First-principles data

According to RPBE on r2SCAN geometries, vacancy-assisted Os migration in rhodium (space group Fm-3m) (on Rh's site, paired with a vacancy of Rh) (remark: the same calculation in r2SCAN missed its lab check on differences between solutes) has an activation energy of diffusion with equilibrium vacancies of 4.15 eV and an activation energy of diffusion at a fixed vacancy concentration of 2.39 eV.